β-InSe (P63/mmc), Si substituting for In, 1 in 16 by HSE06+D3(BJ) (remark: doubtful: it includes the strain energy of another functional's geometry) -> substitution energy 2.0 eV
In₃AlN₃As (No. 156), S replacing As (SAs), 1 in 4 by MS1 (remark: doubtful: it includes the strain energy of another functional's geometry) -> substitution energy -1.6 eV
SrAu₆Ga₄ (No. 187), In replacing Ga (InGa) (9-fold site), 1 in 12 by PBEsol -> substitution energy 0.2 eV
YHfIr₂ (No. 123), Na replacing Hf (NaHf), 1 in 8 by PET-OMat-S (machine-learned potential) -> substitution energy 2.8 eV
NbMo₃ (No. 123), Hf replacing Nb (HfNb), 1 in 8 by TM (remark: doubtful: it includes the strain energy of another functional's geometry) -> substitution energy 0.2 eV
La₂CuZn₄Ga₃ (No. 21), In replacing Zn (InZn) (site 3 of 3), 1 in 12 by PET-OMat-S (machine-learned potential) -> substitution energy 0.0 eV
HfPt₃Pd₄ (No. 12), Ti replacing Hf (TiHf), 1 in 4 by PET-OMat-S (machine-learned potential) -> substitution energy 0.9 eV
TiNi₇ (No. 225), vanadium replacing Ti, 1 in 4 by r²SCAN -> substitution energy 0.8 eV
MnFe₂Al (No. 139), Bi replacing Mn (BiMn), 1 in 8 by BEEF-vdW (remark: doubtful: it includes the strain energy of another functional's geometry) -> substitution energy 2.9 eV
CoNi₂Ga₃ (No. 123), Pt replacing Co (PtCo), 1 in 4 by PBEsol -> substitution energy -0.2 eV
Mo3Se4 (R-3), B substituting for Se (3-fold site), 1 in 16 by MACE-MPA-0 (machine-learned potential) -> substitution energy 3.0 eV
Hf₂TiSe₂Te₄, As replacing Te (AsTe) (next to 3 Hf) in a sheet, 1 in 12 by HSE06 (remark: doubtful: it includes the strain energy of another functional's geometry) -> substitution energy 1.1 eV
Sc₂HfRu₃ (No. 164), Ni replacing Ru (NiRu) (next to 1 Hf and 7 Sc), 1 in 18 by PBEsol -> substitution energy -0.3 eV
In2CrAlO6 (R3), Si substituting for Al, 1 in 4 by r²SCAN -> substitution energy 2.8 eV
Sc₅Si₂Sb (No. 69), Ti replacing Sc (TiSc) (9-fold site), 1 in 20 by r²SCAN+D3(BJ)-ATM (remark: doubtful: it includes the strain energy of another functional's geometry) -> substitution energy -0.2 eV
Ge₂Sb₂SeTe₄ (No. 8), Pb replacing Sb (PbSb) (next to 2 Se and 4 Te), 1 in 8 by HSE06 (remark: doubtful: it includes the strain energy of another functional's geometry) -> substitution energy -0.5 eV
Co₂AuS₄ (No. 141), Cu replacing Au (CuAu), 1 in 4 by r²SCAN -> substitution energy -0.8 eV
La₈P₃NS₃ (No. 166), Te replacing S (TeS), 1 in 6 by HSE06 -> substitution energy 1.6 eV
ordered Ba₀.₂₅Ca₀.₇₅Al₂ (No. 156), Hf replacing Ca (HfCa) (next to 12 Al, 3 Ba and 1 Ca), 1 in 9 by vdW-DF-cx (remark: doubtful: it includes the strain energy of another functional's geometry) -> substitution energy 1.1 eV
BaCa₂Mg (No. 12), Cs replacing Ba (CsBa), 1 in 8 by HSE06 -> substitution energy 1.3 eV
ordered Mg₀.₇₅Zn₀.₂₅Cu₂ (No. 8), Ag replacing Cu (AgCu) (site 3 of 4), 1 in 24 by HSE06 (remark: doubtful: it includes the strain energy of another functional's geometry) -> substitution energy 0.3 eV
Mo₃B₂ (No. 127), Mg replacing Mo (MgMo) (12-fold site), 1 in 18 by r²SCAN (remark: doubtful) -> substitution energy 0.2 eV
WMoS₂Te₂ (No. 11), Bi replacing Mo (BiMo), 1 in 4 by rVV10 -> substitution energy 3.1 eV
CaF2 (Fm-3m), Co substituting for Ca, 1 in 8 by WC (remark: doubtful: it includes the strain energy of another functional's geometry) -> substitution energy 7.5 eV